Calculated properties

compound; symmetry; method; tuned share of exact exchange at short range [%]; spread of the Wannier function that it's tuned on [Å²]
GeSiS4; I-4; an optimally tuned hybrid (PBE-based); 30.3; 1.92